Simulation summary

Pd7Li [Fm-3m]
functional: PBEsol
density of states within about 0.2 eV of the Fermi level: 1.473 states/eV per atom